DFT results

splitting of surface-bound MoF6 into adsorbed MoF5 and one fluorine adatom on the silicon-terminated (110) face of Mo3Si precovered with 5.2 iodine atoms per square nanometer, lateral cell area: 1.35 nm²; r2SCAN+rVV10//rev-vdW-DF2 (remark: the same calculation in rev-vdW-DF2 missed its lab check on clean surfaces' barriers; any barrier to entering the layer is left out); apparent activation energy relative to the gas-phase reactant -1.76 eV
the reaction HCHO* → HCO* + H* on Ru(0001) precovered with 5.9 CH3 per nm², 1.02 nm² cell; r2SCAN+rVV10//rev-vdW-DF2 (remark: the same calculation in rev-vdW-DF2 missed its lab check on clean surfaces' barriers; any barrier to entering the layer is left out); apparent activation energy relative to the gas-phase reactant -1.15 eV
reaction MoO2(acac)2* → MoO2(CH3C(O)CC(CH3)O)(acac)* + H* on Mo(110) precovered with 4.6 H per nm², 1.75 nm² cell, acac: acetylacetonate; r2SCAN+rVV10//rev-vdW-DF2 (remark: the same calculation in rev-vdW-DF2 missed its lab check on clean surfaces' barriers); apparent activation energy relative to the gas-phase reactant -5.86 eV; ΔEa,app (covered − clean), with gas-phase reference states 0.12 eV
the reaction SiH3CH3* → CH3* + SiH3* on Ru/Si-terminated CsCl-type RuSi(110) precovered with 13.4 O per nm², 0.97 nm² cell; optB88-vdW//rev-vdW-DF2 (remark: the same calculation in rev-vdW-DF2 missed its lab check on clean surfaces' barriers; the layer has a lower arrangement that the search missed; the surface itself rearranges; counts from the reactant's rearranged layer; the top may be too high, as its layer is in a higher form than the reactant's; may include a further rebuilding of the surface); apparent activation energy relative to the gas-phase reactant 3.50 eV
surface reaction N2H4(ads) → 2 NH2(ads) on Rh(111) with 1.9 preadsorbed Cp ligands per nm², 1.57 nm² cell; RPBE//rev-vdW-DF2 (remark: any barrier to entering the layer is left out); apparent activation energy relative to the gas-phase reactant 0.24 eV
reaction AlI3* → AlI2* + I* on Al-terminated Al3Ti(110) precovered with 3.6 CH3CH(CH3)O per nm², lateral cell area: 1.4 nm²; optB88-vdW//rev-vdW-DF2 (remark: the same calculation in rev-vdW-DF2 missed its lab check on clean surfaces' barriers; the saddle has no imaginary mode on a rigid slab; the layer rearranges into a higher form than its reference, and a lower one may exist; any barrier to entering the layer is left out); apparent activation energy relative to the gas-phase reactant -1.01 eV
the reaction Ni(CH2CHCH2)(Cp)* → Ni(CH2CHCH2)* + (Cp)* on Ni/Si-terminated NiSi(111) precovered with 2.6 H per nm², 1.16 nm² cell; RPBE//rev-vdW-DF2 (remark: the barrier may be too high, as the path starts above the reactants' lowest state; the layer rearranges into a higher form than its reference, and a lower one may exist; DFT didn't follow the whole path); apparent activation energy relative to the gas-phase reactant 0.80 eV
reaction Cu(P(CH3)3)(Cp)* → Cu(P(CH3)3)* + (Cp)* on Al-terminated θ-CuAl2(001) precovered with 6.0 C2H5 per nm², lateral cell area: 1.83 nm²; optB88-vdW//rev-vdW-DF2 (remark: the same calculation in rev-vdW-DF2 missed its lab check on clean surfaces' barriers; the saddle has no imaginary mode on a rigid slab; the surface itself rearranges; the layer rearranges into a higher form than its reference, and a lower one may exist; the search may have missed a lower arrangement of the layer; getting through the layer probably has a higher barrier); apparent activation energy relative to the gas-phase reactant 1.31 eV